First-principles data

Q: What does r²SCAN give for AlInO₃ (space group P6₃/mmc)?
A: The net spin moment is 0.00 μB/atom.

Task: estimate the HSEsol result for AgSi2P3 (space group Cmc21).
Answer: net spin moment 0.00 μB/atom

Task: estimate the r2SCAN+U result for KNi4O8 (space group I4/m).
Answer: net spin moment 0.08 μB/atom

Task: estimate the r²SCAN result for wurtzite AlP (space group P63mc).
Answer: net spin moment 0.00 μB/atom

Task: estimate the r²SCAN result for CdInPS (space group Pmm2).
Answer: net spin moment 0.00 μB/atom

Task: estimate the r²SCAN result for CsYNi4Hf4Te10 (space group Cm).
Answer: net spin moment 0.00 μB/atom

Task: estimate the r²SCAN result for As₂BaGe (space group I4̄2d).
Answer: net spin moment 0.00 μB/atom

Task: estimate the HSE06 result for CuMo₂NbSe₆ (space group Cmc2₁).
Answer: net spin moment 0.00 μB/atom

Task: estimate the r2SCAN+rVV10 result for FrLuO₂ (space group Pbca).
Answer: net spin moment 0.00 μB/atom

Task: estimate the r²SCAN result for Hf₂O₁₆Ta₂ZnZr₃ (space group P2₁).
Answer: net spin moment 0.00 μB/atom

Task: estimate the r²SCAN result for Hf2ON2 (space group P1).
Answer: net spin moment 0.00 μB/atom

Q: What does r²SCAN give for MoV₂ (space group P3̄m1)?
A: The net spin moment is 0.00 μB/atom.